First-principles data

WC run on MoPt2Si3 (Pmc21), Pd-for-Pt substitution (5-fold site), 25% Pd finished: N(E) within ~0.4 eV of EF = 0.215 states/eV per atom